Calculated properties

DFT (r2SCAN) gives the (11-23) surface of Ti3O [P312] a surface formation energy of 1.95 J m⁻². DFT (r2SCAN) predicts that a (0001) slab of Al5Rh3O12 [R3] (remark: may be polar) has a surface formation energy of 1.65 J m⁻². DFT (r2SCAN) predicts that a (0001) slab of Pd3AgAu5 [P31m] has a surface formation energy of 0.93 J m⁻². DFT (r2SCAN) gives the (11-1) surface of LiCu3AlSbO6 [C2/c] (remark: may be polar) a surface formation energy of 1.12 J m⁻². DFT (r2SCAN) predicts that a (02-21) slab of Ni3CoTe8 [R-3m] (nonmagnetic calculation) has a surface formation energy of 0.43 J m⁻². r2SCAN+rVV10 predicts that the (001) surface of InAsSe3 [P21/m] has a surface formation energy of 0.16 J m⁻². DFT (r2SCAN) predicts that a (11-21) slab of ZnH(OH) [P3m1] has a surface formation energy of 0.35 J m⁻². DFT (r2SCAN) gives the (13-41) surface of Ti6Ru7Al [R-3] a surface formation energy of 3.03 J m⁻². DFT (r2SCAN) predicts that a (111) slab of ScMg3 [Pm-3m] has a surface formation energy of 0.94 J m⁻². DFT (r2SCAN) gives the (11-1) surface of Cu3Ta4O12 [C2/m] (remark: perhaps lowered by a distortion) a surface formation energy of 0.67 J m⁻². DFT (r2SCAN) predicts that a (111) slab of CaAgPO4 [Cmcm] (remark: may be polar) has a surface formation energy of 1.06 J m⁻². DFT (r2SCAN) gives a (120) slab of MnGa3Nb11WO36 [P1] a surface formation energy of 0.96 J m⁻².